First-principles data

[rev-vdW-DF2] RhCl(PF₃)₂(ads) → Rh(PF₃)₂(ads) + Cl(ads) on Rh(111) at a H precoverage of 12.7 nm⁻², periodic surface cell of 1.57 square nanometres: Rh-Cl distance in the transition state (breaking bond) = 3.09 Å, magnitude of the transition state's imaginary frequency (rigid slab) = 53 cm-1, net Bader charge on the adsorbate in the transition state = -0.30 e, zero-point correction to the forward barrier = -0.01 eV